Simulation summary

NpO₂F₂ in R3̄m, 2D sheet, 1 layer thick / hybrid DFT (HSE06) / net spin moment: 0.2 μB per atom